{"compound": "Nb3Al (triniobium aluminide)", "space_group": "P4/mmm", "system": "shear strain of +1.5% between the [110] and [001] directions", "method": "DFT-r2SCAN", "⟨dNN⟩ [Å]": 2.816, "shortest Nb–neighbor distance in the first coordination shell [Å]": 2.814, "longest Nb–X distance (X = first-shell neighbor) [Å]": 3.394}